Simulation summary

## Bi₃AsTe₆ (No. 160)
rev-vdW-DF2 results
calculated E_gap: 0.15 eV